rev-vdW-DF2//r2SCAN+rVV10 run on α-quartz SiO2(0001) with a silanol number of 9.7 OH/nm² (all geminal), etch step (*O)SiF3 + PF3(g) → *OPF2 + SiF4(g) (PF3 breaking the last Si-O back bond; once the site has reacted with 1 HF), periodic slab with a lateral area of 1.44 nm² (remark: not checked against measurements; a better way to the gas may need less) finished: desorption energy of the gaseous product = 0.24 eV